Simulation summary

formula  symmetry  case  functional  remark  result  observed
perovskite modification of PrAlO3  -  sp. gr. R-3c, zero applied stress, pseudo-cubic basis with c ≥ b ≥ a  DFT (LDA)  this method missed its lab check  a-axis lattice constant 3.732 Å; lattice parameter b 3.732 Å; lattice parameter c 3.732 Å; V per formula unit 51.97 Å^3  -
polar o-phase of ZrO2 (Pca2₁)  -  (111) epitaxial film, in-plane biaxial strain -1%  DFT (LDA)  not checked against measurements  a-axis lattice constant 5.191 Å; lattice constant b 4.998 Å; lattice constant c 5.014 Å  -
zinc blende AlN with Ga on 50% of the cation sites  -  stress-free, one quasi-random Al24Ga24N48 cell  DFT-PBEsol  -  a-axis lattice constant 4.437 Å  -
sphalerite-structure GaN:Lu (16.7 at.% of cations)  -  zero stress, one Ga40Lu8N48 special quasirandom structure (SQS)  DFT (LDA)  not checked against measurements  a-axis lattice constant 4.552 Å  -
HfO2 (Pca2₁) doped with Ce at 6.25% of the cation sublattice  -  (001) film, +2% biaxial strain, one Hf30Ce2O64 SQS  DFT (LDA)  not checked against measurements  a-axis lattice constant 5.304 Å; lattice constant b 5.106 Å; lattice constant c 4.960 Å  -
sphalerite-structure AlN:B (8.33 at.% of cations)  -  zero stress, one Al44B4N48 special quasirandom structure (SQS)  DFT (LDA)  not checked against measurements  a-axis lattice constant 4.282 Å  -
Hf0.5Zr0.5O2 (Pca2₁) doped with Ge at 9.38% of the cation sublattice  -  zero stress, one Zr15Hf14Ge3O64 special quasirandom structure (SQS)  DFT-r2SCAN  not checked against measurements  a-axis lattice constant 5.318 Å; lattice constant b 5.009 Å; lattice constant c 5.062 Å  -
rutile-type TiO2 with 1 substitutional Mg on the Ti sublattice and 1 vacancy on the O sublattice per 8-formula-unit cell  -  (110) epilayer, -2% biaxial strain, most stable atomic arrangement identified, sp. gr. Cm, ideal rutile crystal axes chosen so that a ≤ b  DFT-PBEsol  not checked against measurements; for one orientation of the dopants  a-axis lattice constant 4.600 Å; lattice parameter b 4.600 Å; lattice parameter c 2.914 Å; V per formula unit 30.77 Å^3; maximum absolute deviation of the lattice angles α, β, γ from 90° 3.6 deg  -
La3Ir2  R-3  -  DFT-r2SCAN  the structure isn't fully relaxed  a-axis length of the hexagonal cell 8.917 Å; lattice parameter c (hexagonal setting) 17.500 Å  -
wurtzite AlN alloyed with B and Y at 4.17% and 4.17% of the cation sites, respectively  -  zero stress, one Al44B2Y2N48 special quasirandom structure (SQS)  DFT-r2SCAN  not checked against measurements  a-axis lattice constant 3.115 Å; lattice constant c 4.982 Å  -
layered hexagonal (held flat) Ga0.75Sc0.25N with B on 8.33% of the cation sites  -  stress-free, one quasi-random Ga32Sc12B4N48 cell  DFT (LDA)  not checked against measurements  a-axis lattice constant 3.308 Å; lattice constant c 4.668 Å  -
polar o-ZrO2 co-doped on the cation sublattice with Gd (6.25%) and Ta (6.25%)  -  zero stress, one Zr28Gd2Ta2O64 special quasirandom structure (SQS)  DFT (LDA)  not checked against measurements  a-axis lattice constant 5.220 Å; lattice constant b 5.030 Å; lattice constant c 5.044 Å  -
polar orthorhombic (Pca21) HfO2 with Ca on 3.12% of the cation sites and compensating vacancies on 1.56% of the O sites  -  (111) film at -3% biaxial strain, one quasi-random Hf31CaO63 cell  DFT-r2SCAN  not checked against measurements  a-axis lattice constant 5.182 Å; lattice constant b 4.986 Å; lattice constant c 5.035 Å  -
wurtzite Al0.75Sc0.25N doped with 16.7% Gd on the cation sites  -  zero stress, one Al28Sc12Gd8N48 special quasirandom structure (SQS)  DFT-r2SCAN  not checked against measurements  a-axis lattice constant 3.356 Å; lattice constant c 5.121 Å  -
NiAs-type ScTe  P6_3/mmc  -  RPBE  without dispersion, so weakly bound layers or chains may lie too far apart  cell parameter a 4.192 Å; lattice parameter c 6.994 Å  a = 4.12, c = 6.748 Å (NiAs type, 298 K)
wurtzite AlN doped with 16.7% Gd on the cation sites  -  zero stress, one Al40Gd8N48 special quasirandom structure (SQS)  DFT-r2SCAN  not checked against measurements  a-axis lattice constant 3.232 Å; lattice constant c 5.115 Å  -
tr6-CaSi2  -  -  RPBE  -  cell parameter a 3.9052 Å; lattice parameter c 30.7947 Å  a = 3.89, c = 30.5 Å (CaSi2 type)
cubic zinc-blende GaN with 4.17% of the cations substituted by Zn and 2.08% by Nb  -  zero stress, one Ga45Zn2NbN48 special quasirandom structure (SQS)  r2SCAN+rVV10  not checked against measurements  a-axis lattice constant 4.502 Å  -
perovskite (SrTiO3)_4 containing 1 Sr-site Na and 1 O-site F  -  most stable configuration found, fully relaxed, monoclinic Cm, pseudocubic a ≤ b ≤ c  r2SCAN+rVV10  not checked against measurements  a-axis lattice constant 3.854 Å; lattice parameter b 3.903 Å; lattice parameter c 3.908 Å; V per formula unit 58.78 Å^3; average bond angle at anions shared by neighboring octahedra 167.2 deg; maximum absolute deviation of the lattice angles α, β, γ from 90° 0.2 deg  -
layered hexagonal (held flat) ZnO with uncompensated vacancies on 4.17% of the O sites  -  Zn48O46 cell at its equilibrium lattice parameters  r2SCAN+rVV10  not checked against measurements  a-axis lattice constant 3.384 Å; lattice constant c 4.461 Å  -
polar orthorhombic (Pca21) Hf0.25Zr0.75O2 with Sr on 3.12% of the cation sites and compensating vacancies on 1.56% of the O sites  -  zero stress, one Zr24Hf7SrO63 special quasirandom structure (SQS)  DFT (LDA)  not checked against measurements  a-axis lattice constant 5.216 Å; lattice constant b 5.012 Å; lattice constant c 5.046 Å  -
rutile-type TiO2 with 2 substitutional Al on the Ti sublattice and 1 vacancy on the O sublattice per 8-formula-unit cell  -  most stable candidate in the search, +1% biaxially strained (100) layer with P1 symmetry, rutile prototype axes  DFT (LDA)  not checked against measurements  a-axis lattice constant 4.450 Å; lattice parameter b 4.549 Å; lattice parameter c 2.957 Å; V per formula unit 29.92 Å^3; maximum absolute deviation of the lattice angles α, β, γ from 90° 1.8 deg  -
layered hexagonal Al0.75Sc0.25N (layers constrained to be planar) doped with 18.8% Zn on the cation sublattice and charge-compensated by 6.25% vacancies on the N sublattice  -  zero stress, one Al27Sc12Zn9N45 special quasirandom structure (SQS)  DFT (LDA)  not checked against measurements  a-axis lattice constant 3.413 Å; lattice constant c 4.231 Å  -
wurtzite AlN with Mg on 12.5% of the cation sites and W on 4.17% of the cation sites  -  stress-free, one quasi-random Al40Mg6W2N48 cell  r2SCAN+rVV10  not checked against measurements  a-axis lattice constant 3.157 Å; lattice constant c 4.994 Å  -